Computed values

* Si(110), with one H on each top Si atom, recoil ejection of SiH from the surface, kick 50° from the outward normal at a random open azimuth to the group SiH as a whole, which has 3 Si-Si bonds to the surface and whose Si lies 1.22 Å below the highest atom, 1.25 nm² cell at 0 K, one trajectory after a recoil of 12.64 eV: r²SCAN molecular dynamics surface-normal KE of SiH at 91.21 fs 0.59 eV, surface-normal KE of SiH at 120.83 fs 0.35 eV, surface-normal KE of SiH at 155.54 fs 0.29 eV